Calculated properties

formula; symmetry; case; theory; remark; result
the reaction RhO(EtCp)* → Rh(EtCp)* + O* on Rh(111); -; -; harmonic transition-state theory on r²SCAN+rVV10//rev-vdW-DF2; "the same calculation in rev-vdW-DF2 missed its lab check on barriers; the slab's lower magnetic state isn't used"; "log10 of the forward rate constant in s⁻¹ (200 °C) 11.7; log10 of the forward rate constant in s⁻¹ (300 °C) 11.9; log10 of the forward rate constant in s⁻¹ (400 °C) 12.1; log10 of the backward rate constant in s⁻¹ (300 °C, per site at unit coverages) 9.2"
low-density non-crystalline InGaZnO₄ (mass density 5.53 g/cm³); -; "Ga atom (bonded to 4 O; 3.52 Å from the defect) at an O vacancy (charge 0; the missing O was bonded to 1 In and 2 Ga; nearest metals Ga at 1.6 Å, In at 1.7 Å, Ga at 2.5 Å, Zn at 3.0 Å and Ga at 3.5 Å)"; r²SCAN; "not checked against measurements; a learned potential made the glass; with the core hole its sign may differ"; "initial-state Ga 1s binding-energy shift (relative to its element's mean in the defect-free film) -0.33 eV; initial-state Ga 1s binding-energy shift (relative to the same atom without the defect) -0.03 eV"
OH-terminated α-cristobalite SiO₂(101), 4.9 single SiOH/nm²; -; "reaction O-W(NtBu)2(NMe2)* + H2O → O-W(NtBu)2(OH)* + HNMe2 (co-reactant's ligand exchange; following O-H* + W(NtBu)2(NMe2)2 → O-W(NtBu)2(NMe2)* + HNMe2; the grafted W is bonded to one O of the surface), lateral cell area of 1.63 nm²"; ωB97M-V//r²SCAN+rVV10; r2SCAN+rVV10 missed its lab check on barriers; "activation barrier (from the adsorbed state) 0.63 eV; transition-state energy (relative to the separated reactants) -0.04 eV; reverse barrier (from the adsorbed products) 0.79 eV; overall barrier (largest rise from any state to a later one, desorption included) 0.93 eV"
single Zn adatom on Si(111), with one CH3 on each top Si atom; -; -; rev-vdW-DF2; the same calculation in r2SCAN+rVV10 missed its lab check on barriers; hopping diffusion barrier in the easiest direction 0.004 eV
a-HfO₂ with an OH site density of 6.7 sites/nm²; -; reaction OH* + Hacac → acac* + H2O (Hacac = acetylacetone (enol)), slab cell with a surface area of 1.19 nm²; optB88-vdW//r²SCAN+rVV10; "not checked against measurements; one patch of a glass that a learned potential made"; "reaction energy (from the separated reactants to the adsorbed products) -1.27 eV; reaction energy (from the separated reactants to the separated products) -0.56 eV; desorption energy of the gaseous product 0.71 eV"
gaseous ZrHF3; -; name: trifluorohydridozirconium; ωB97X-D3(BJ); -; "Zr-H distance 1.846 Å; Zr-F distance (center to ligand) 1.896 Å; F-Zr-F angle 112 degrees; F-Zr-H angle 107 degrees"
the reaction CCCC* → 2 C2* on Ir(111); -; -; harmonic transition-state theory on rev-vdW-DF2; this method missed its lab check on barriers; "log10 of the forward rate constant in s⁻¹ (200 °C) -0.6; log10 of the forward rate constant in s⁻¹ (300 °C) 1.9; log10 of the forward rate constant in s⁻¹ (400 °C) 3.6; log10 of the backward rate constant in s⁻¹ (300 °C, per site at unit coverages) 1.8"
two-dimensional NbOCl₂ monolayer with the NbOI₂-type lattice; -; at +2% strain along the halogen-bridged axis with the other axis held, relaxed from a polar start; HSE06 on r²SCAN+rVV10 geometries; not checked against measurements; theoretical band gap 1.78 eV
amorphous In-Zn oxide (In:Zn = 1:1); -; Zn atom (bonded to 4 O at 1.88 to 2.06 Å), defect-free, quenched sample 4; r²SCAN with semicore states; "such values missed their lab check; a learned potential made the glass"; quadrupole coupling C_Q of ⁶⁷Zn -31.8 MHz
In-Ga-Zn oxide (amorphous, 4:2:3 metal atomic ratio); -; "O atom (bonded to 2 In and 1 Ga; to 1 In, 1 Ga and 1 Zn without the defect; 3.16 Å from the defect) at an O vacancy (charge 0; the missing O was bonded to 1 In, 1 Ga and 1 Zn; nearest metals In at 1.4 Å, Zn at 1.9 Å, Zn at 2.7 Å, Ga at 3.1 Å and In at 3.4 Å)"; HSE06 on r²SCAN geometries; "such values missed their lab check; a learned potential made the glass"; quadrupole coupling C_Q of ¹⁷O 5.48 MHz
one He atom on free-standing pristine monolayer 1T-HfS2; -; -; transition-state theory on RPBE-D3(0) on r²SCAN+rVV10 geometries; "not checked against measurements; bonds of the sheet break open; rough, by a factor of ten or more; no tunnelling"; "log10 of the rate of crossing the barrier through the sheet in s⁻¹ (per opening, from the gas at 1 bar, 25 °C) -51.9; log10 of the rate of crossing the barrier through the sheet in s⁻¹ (per opening, from the gas at 1 bar, 400 °C) -19.2"
reaction C6H6* → CHCHCHCHCHCH* on Al-terminated γ-TiAl(110); -; -; RPBE//rev-vdW-DF2; -; energy of the transition state relative to the gas-phase reactant 2.39 eV
α-Al2O3; R-3c; interstitial O, charge +1, spin 1/2, about C1 symmetry, nucleus: O with 4 Al at 1.88 to 1.94 Å, 2.3 Å from the atom with the most spin; r²SCAN on HSE06 geometries; -; "quadrupole coupling eQVzz/h of ¹⁷O -2.61 MHz; net spin on the atom (in its Voronoi cell) 0.040 electrons"
the gas-phase oxidative addition Rh(C2H4)Cp + CH3OH → RhH(C2H4)(CH3O)Cp; -; -; ωB97M-V//ωB97X-D3(BJ); -; "Eckart tunneling factor at the highest transition state (100 °C) 2.3; Eckart tunneling factor at the highest transition state (200 °C) 1.7; Eckart tunneling factor at the highest transition state (300 °C) 1.4; Eckart tunneling factor at the highest transition state (400 °C) 1.3"
Mo (molybdenum); #229; P randomly substituted for Mo, concentration of 12.0 per 100 host sites, no thermal vibrations, isotropic average; LDA + Kubo-Greenwood on PBEsol geometries; not checked against measurements; "residual resistivity 82.3 μΩ cm; residual resistivity per defect concentration 6.9 μΩ cm per % of sites"
[TeOF₅(OH)]²⁻ anion in water; -; PBPY-7, singlet; B3LYP-D4/C-PCM with no outer waters; -; highest harmonic wavenumber 3707 cm-1
Ru(0001) (clean surface); -; "reaction SiMe3(NEt2) → C7H18NSi* + H* (by C-H scission; SiMe3(NEt2) = (diethylamino)trimethylsilane), 1.01 nm² supercell, gas pressure 10 Pa"; transition-state theory on rev-vdW-DF2//r²SCAN+rVV10; "this method missed its lab check on sticking probabilities; assumes that the H is carried off"; "log10 of the net rate per site in s⁻¹, ignoring competing reactions (150 °C) 4.3; log10 of the net rate per site in s⁻¹, ignoring competing reactions (250 °C) 3.6; log10 of the net rate per site in s⁻¹, ignoring competing reactions (350 °C) 2.6; log10 of the net rate per site in s⁻¹, ignoring competing reactions (450 °C) 1.9"
gas-phase reaction InEt2(hmds) + H2O → InEt(hmds)(OH) + C2H6; -; hmds: bis(trimethylsilyl)amido; ωB97M(2)//PBE0-D3(BJ); "not checked against measurements; the barrier from the reactants' complex may be much higher"; activation enthalpy at 298 K (one step, from separated reactants) 54.4 kJ/mol
short-circuited Mo(110)/Hf₀.₅Zr₀.₅O₂(001)/Mo(110) capacitor with a polar Pca2_1 film; -; 8 cation planes thick, ordered alloy, bcc Mo strained to fit the film, abrupt single-domain model, polarization counted from cubic fluorite, with 1/2 F added for each outermost cation at its top interface, polarized away from the top interface, planes counted from the interface that the polarization points away from; r²SCAN+rVV10; not checked against measurements; "density of states at the Fermi level in cation plane 1 0.058 per eV per cation; density of states at the Fermi level in cation plane 2 0.0030 per eV per cation; density of states at the Fermi level in cation plane 3 0.00019 per eV per cation; density of states at the Fermi level in cation plane 4 1.8e-05 per eV per cation; density of states at the Fermi level in cation plane 5 4.2e-05 per eV per cation; density of states at the Fermi level in cation plane 6 0.00068 per eV per cation"
Cu₃P (tricopper phosphide); #164; r²SCAN geometry; GGA-PBEsol; the lattice has imaginary phonons at 295 K in one or more functionals; "product ρλ of resistivity and mean free path (constant mean free path, along a) 12.2 ×10⁻¹⁶ Ω m²; product ρλ of resistivity and mean free path (constant mean free path, along c) 15.8 ×10⁻¹⁶ Ω m²; product ρλ of resistivity and mean free path (constant mean free path, from the conductivity's mean over directions) 13.2 ×10⁻¹⁶ Ω m²"
bare NiAl(110) surface; -; "surface Ni atom (bonded to 6 Al and 4 Ni, and to W of the adsorbate; 0.2 Å below the adsorbate-free surface's top heavy atom) beside intact adsorbed WCl5, areal coverage of 1.08 per square nanometer"; r²SCAN+rVV10; -; "shortest bond length Ni-Al 2.40 Å; longest bond length Ni-Al 2.50 Å; shortest bond length Ni-Ni 2.75 Å; longest bond length Ni-Ni 2.93 Å; bond length Ni-W (to the adsorbate) 2.43 Å"
AlMe2(OiPr) adsorbed on β-Si3N4(0001) with 6.0 NH2 and 6.0 NH per nm²; -; coverage 0.67 per nm², intact; r²SCAN+rVV10; -; "shortest bond from adsorbate Al to surface N 1.99 Å; shortest hydrogen bond (N-H···O, from the surface's H to the acceptor) 2.01 Å; largest change in Al-O bond length on adsorption 0.072 Å; largest change in Al-C bond length on adsorption 0.037 Å"
elementary step Al(CH₃)₂ClF* → Al(CH₃)ClF* + CH₃* on RhAl(110) with mixed Al/Rh termination; -; -; rev-vdW-DF2; this method puts whole depositions too far uphill; reaction energy (each species adsorbed separately) -0.46 eV
bare Ru(0001) versus methylated amorphous SiO₂ (SiOCH model) with 2.8 Si-CH₃ per nm² and 1.4 OH per nm²; -; "initial uptake of (2,4-dimethylpentadienyl)(ethylcyclopentadienyl)ruthenium after the inhibitor aniline (100 Pa; a layer with a one-molecule gap in each cell wherever it stays), precursor supplied at 10 Pa"; transition-state theory on optB88-vdW//r²SCAN+rVV10 (no better than guessing on published processes); "r2SCAN+rVV10 missed its lab check on sticking probabilities; first steps on ideal surfaces, not a film's selectivity; one patch of a glass that a learned potential made; the slab may have a lower form; this approach missed its lab check on selectivity; uptake on Ru(0001) may be too high; uptake on SiOCH is rough"; "log10 of the uptake rate on Ru(0001) over that on SiOCH (250 °C) 7.7; log10 of the uptake rate on Ru(0001) over that on SiOCH (350 °C) 6.8"
a-InZnO (In:Zn = 1:5); -; no defects, quench #2; LAK ΔSCF on r²SCAN geometries; "such values missed their lab check; a learned potential made the glass"; "change in the mean binding-energy difference O 1s less In 3d (relative to crystalline In2O3) -0.11 eV; change in the mean binding-energy difference O 1s less Zn 2p (relative to crystalline ZnO) -0.49 eV"
gas-phase fragmentation of the rearranged SnOI⁺ cation to O⁺ and neutral SnI; -; -; ωB97M-V//ωB97X-D3(BJ); not checked against measurements; dissociation energy at 0 K 9.53 eV
B3 Br1 La2; #187; r²SCAN geometry; HSE06 + Boltzmann transport with a constant mean free path; not checked against measurements; "transverse orbital magnetoresistance Δρ/ρ (averaged over three axes, with field times mean free path at 100 T nm) 4.0 %; transverse orbital magnetoresistance Δρ/ρ (averaged over three axes, with field times mean free path at 1000 T nm) 81 %; longitudinal orbital magnetoresistance Δρ/ρ (averaged over three axes, with field times mean free path at 100 T nm) 1.8 %; longitudinal orbital magnetoresistance Δρ/ρ (averaged over three axes, with field times mean free path at 1000 T nm) 24 %"
monoclinic HfO₂(010) slab contacted on both sides by TiN(001), with a surplus of 3.7 O atoms nm⁻²; -; "O atom (bonded to 1 Si at 1.67 Å and 2 Hf at 2.11 to 2.28 Å; bonded to the added Si; 2.0 Å into the monoclinic HfO2(010) from the electrode's outer plane) at Si on Ti's site (0.4 Å outside the electrode's outer plane) in a stack"; LAK ΔSCF on r²SCAN geometries; "atoms' shifts narrowly missed their lab check; one small model of the interface"; core-level O 1s binding-energy shift (relative to the same atom without the defect) 1.12 eV
solid Ru(C6H4N)(C5H5) (C6H4N has SMILES [N-]=C=C1C=CC=C1); -; molecular crystal, space group P212121, 4 formula units per primitive cell, hypothetical packing copied from the Fe analogue; PBE0-D4//rev-vdW-DF2; "the same calculation in rev-vdW-DF2 missed its lab check on differences between like compounds; melting and decomposition are ignored; this method overstates metal-organics' vapor pressures, on average over tenfold"; "log10 of the vapor pressure in Pa (25 °C) -0.2; log10 of the vapor pressure in Pa (50 °C) 1.0; log10 of the vapor pressure in Pa (100 °C) 3.0; log10 of the vapor pressure in Pa (150 °C) 4.4; sublimation temperature at a vapor pressure of 1 Torr 350 K"
aqueous conversion of [Ni(C3H5O3)(H2O)4]⁺ (octahedral, triplet, ligand bound by 1 alcohol OH and 1 carboxyl O, protonated at coordinated alcohol O) to [Ni(C3H5O3)(H2O)5]⁺ (octahedral, triplet, ligand bound by 1 carboxyl O, protonated at alcohol O); -; "balanced by liquid water; ligand, in any protonation state: L-lactate"; PBE0-D3(BJ)/SMD//B3LYP-D4 with no outer waters; not checked against measurements; standard Gibbs energy change at 25 °C 8.2 kJ/mol
In-Ga-Zn oxide (amorphous, 5:1:3 metal atomic ratio); -; O atom (bonded to 3 In and 1 Zn at 1.94 to 2.31 Å), no defects, quench #4; r²SCAN with semicore states; "such values missed their lab check; a learned potential made the glass"; quadrupole coupling C_Q of ¹⁷O 2.70 MHz
gaseous WOCl; -; name: chlorooxotungsten; CCSD(T)//ωB97X-D3(BJ); "not checked against measurements; a ground state's spin is unsure"; "adiabatic electron affinity 1.89 eV; anion vertical detachment energy 1.97 eV"